With r2SCAN+rVV10, we obtain for the etch step (*Ge)2(*GeI)GeI + H2O(g) + H2O(g) → (*Ge)2(*GeI)Ge(OH) + HI(g) + H2O(g) (H2O replacing I, with a second H2O as the proton's relay) on Ge(100)(2×1)-I, one I atop each dimer atom (1.28 nm² cell) a d(Ge–O) of the new bond in the product of 1.77 Å.

Calculations on a vacuum-separated Hf₀.₅Zr₀.₅O₂ (101) slab containing 8 cation planes and constructed from the non-centrosymmetric orthorhombic structure (space group Pca2_1) (polar axis c, Hf and Zr in alternate planes, with 2 × (O replaced by 2 F) on each face per 37 Å² cell) with r2SCAN+rVV10 (remark: not checked against measurements; it may have no barrier to the lower form; only metastable; the k-mesh can miss a band edge) yield a bulk-referenced electron affinity (positive polarization face) of 4.17 eV.

With RPBE//r2SCAN+rVV10, we obtain for the etch step (*N)2(*NH)SiF + CHF3(g) → (*N)2SiF2 + *NH(CHF2) (CHF3 breaking the Si-N back bond (to *NH)) on amorphous Si₃N₄ surface with 4.3 F/nm² and 4.3 NH/nm² (at the Si that starts bonded to F at 1.59, N at 1.69, N at 1.80 and N at 1.84 Å, whose 1.69 Å bond breaks, 1.16 nm² cell) (remark: r2SCAN+rVV10 missed its lab check on barriers; a state is metallic, and so sensitive to the k-mesh; a structure isn't fully relaxed; its edge-sharing tetrahedra may be unusually reactive; one patch of a glass that a learned potential made; one site of one small amorphous model; other bonds change too; the surface is metastable, as it has a lower form) an activation barrier relative to the adsorbed reactants of 2.29 eV, a saddle-point energy relative to the separated-reactant asymptote of 2.41 eV, a ΔE‡_rev of 4.60 eV and an overall activation energy (maximum energy increase from any state to any subsequent state) of 2.41 eV.

Calculations on the recoil ejection of CuS from the surface of S-modified Cu(111) (1.5 S nm⁻² added to the bare surface) (kick along the outward normal to the group CuS as a whole with ligands that it shared with its neighbours, which has 9 Cu-Cu and 2 S-Cu bonds to the surface and whose Cu lies 1.60 Å below the highest atom, 0.66 nm² cell at 0 K, one trajectory after a recoil of 9.019 eV) with r2SCAN molecular dynamics yield a largest substrate-atom displacement u_max at the instant the emitted CuS gets clear of 0.22 Å.

With ωB97M-V/C-PCM//B3LYP-D4, we obtain for the aqueous cleavage of the Si-O bond of Si(OH)3-OGe(OH)3 (a cluster model of SiGe's oxide) by HF with HCl (3 further explicit waters, etchant at 1 mol/L, its parts already together, associative path) (remark: this method missed its lab check) a Gibbs free energy barrier at 25 °C (largest rise from the reactants or any preceding minimum) of 60.5 kJ/mol and a log10 of the reaction rate per bond in 1/s from the Eyring equation at 25 °C with the preassociated etchant complex at 1 M of 2.2.

With rev-vdW-DF2, we obtain for NH₂ adsorbed on Ir(211) with an F precoverage of 12.8 nm⁻² (1.09 nm² cell) (remark: the layer rearranges into a higher form than its reference, and a lower one may exist) a shortest N-Ir distance (adsorbate N, surface Ir) of 2.02 Å and a longest N-H bond length in the adsorbate of 1.05 Å.

With harmonic transition-state theory on r2SCAN+rVV10//rev-vdW-DF2, we obtain for the reaction Mo(PhEt)2* → Mo(PhEt)* + PhEt* on Mo(321) (PhEt: ethylbenzene) (remark: the same calculation in rev-vdW-DF2 missed its lab check on barriers; an adsorbate's ring lies on the surface, and has nearly left its metal; the barrier may be too low, as DFT didn't follow the whole path) a lg(k_fwd/s⁻¹) at 200 °C of 8.8, a lg(k_fwd/s⁻¹) at 300 °C of 9.6, a lg(k_fwd/s⁻¹) at 400 °C of 10.1 and a lg(k_rev/s⁻¹) at 300 °C, site-normalised, unit coverages of 4.7.

With r2SCAN-D4//ωB97X-D3(BJ), we obtain for the gas-phase oxidative insertion of Rh(Me-amd)(CO)₂ into H₂O to form RhH(Me-amd)(OH)(CO)₂ (Me-amd: N,N'-dimethylacetamidinate) (remark: the same calculation in ωB97M-V missed its lab check on activation energies) an activation enthalpy at 298 K relative to the separated reactants on the singlet surface of 144.7 kJ/mol.

Calculations on the band of the bend of SiH bonded to three Si (the lower in wavenumber of 2 such; one mode per cell) at the reacting site after the step Si2H6(g) → SiH3* + SiH3* (at two bonded surface atoms (bare Si and bare Ge)) on Si(110) covered with hydrogen except at the reacting site (1.3 nm² cell) with DFT-PBEsol (remark: not checked against measurements; the product may have lower forms) yield an integrated IR absorption intensity per cell, polarised along the surface normal of 0.4 km/mol.

Calculations on the surface reaction AlH(CH₃)_ads → AlH_ads + CH₃_ads at the Al/Ru-terminated (110) surface of RuAl with harmonic transition-state theory on optB88-vdW//rev-vdW-DF2 (remark: the same calculation in rev-vdW-DF2 missed its lab check on barriers) yield a lg(k_fwd/s⁻¹) at 200 °C of -4.0, a lg(k_fwd/s⁻¹) at 300 °C of -1.3, a lg(k_fwd/s⁻¹) at 400 °C of 0.6 and a lg(k_rev/s⁻¹) at 300 °C, site-normalised, unit coverages of 6.1.

Calculations on the band of the Hf-O stretch of OH bonded to Hf (the higher in wavenumber of 2 such; one mode per cell) at the reacting site after the step O-H* + O-Hf(OH)3* → (O)2Hf(OH)2* + H2O (earlier: HfCl4 binds at O-H and loses Cl as HCl, then H2O replaces the grafted group's Cl with OH, releasing HCl (three times)) on a-SiO₂ surface at a coverage of 4.1 OH/nm² (1.5 nm² cell) with rev-vdW-DF2 (remark: one small patch, and a learned potential made the glass; the product may have lower forms) yield a d_avg of the bonds involved in the stretching mode of 1.914 Å.

With RPBE//rev-vdW-DF2, we obtain for the reaction SiHCl3* → SiHCl2* + Cl* on Si-terminated PtSi(011) (axes b < a < c) precovered with 17.7 Pt per nm² (1.58 nm² cell) (remark: not checked against measurements; an adsorbed state may be short-lived; it may split as it lands) a ΔE_rxn (species adsorbed separately) of -0.65 eV.

With PBEsol on r2SCAN geometries, we obtain for vacancy-mediated migration of Cd in Al (Fm-3m) (on Al's site, paired with a vacancy of Al) (remark: not checked against measurements) an activation energy for migration in three dimensions of 0.64 eV, a highest saddle-point energy for solute jumps, relative to the most stable solute–vacancy pair of 0.35 eV and a binding energy of the solute–vacancy pair (positive values mean binding) of 0.12 eV.

With DFT-HSE06, we obtain for Sc on Hf's site next to Ta on Hf's site in monoclinic HfO2 (P21/c) (in its lowest form at each charge) (remark: the supercell may bias an open shell's anisotropy; its two charges lie on unlike sites or axes; not checked against measurements) a defect level E(+1/0) − E_v, hydrostatic strain with ΔV/V₀ = -1.5% of 0.376 eV, a defect level E(+1/0) − E_v, hydrostatic strain with ΔV/V₀ = +1.5% of 0.395 eV, a Fermi level above E_V at which the stable charge state changes between +1 and 0, with -2% biaxial strain in the (001) plane of 0.425 eV, a Fermi level above E_V at which the stable charge state changes between +1 and 0, with +2% biaxial strain in the (001) plane of 0.379 eV, an ε(+1/0) − E_VBM under [100] uniaxial stress at -1% strain of 0.392 eV and an ε(+1/0) − E_VBM under [100] uniaxial stress at +1% strain of 0.369 eV.

With r2SCAN+rVV10, we obtain for the reaction Zn-O + NH3 → Zn-NH2 + H-O of one molecule with one Zn-O bond in amorphous InGaZnO4 (lowest found in a search over such bonds) (remark: this method missed its lab check on reaction energies; a learned potential made the glass; the search is unsure in glasses with a metal; the attacked bond doesn't fully break) an energy of the product minus that of the free molecule plus the empty glass of -0.43 eV.

Calculations on substitutional Au on the Mg site in MgZnSe₂ (P-4m2) (an ordered alloy) with DFT-HSE06 yield a nearest-neighbour distance d_NN of Au (neighbour: Se), charge +1 of 2.52 Å, an Au dopant offset from the lattice site at q = +1 of 0.03 Å, a nearest-neighbour distance d_NN of Au (neighbour: Se), charge -1 of 2.57 Å and an Au dopant offset from the lattice site at q = -1 of 0.04 Å.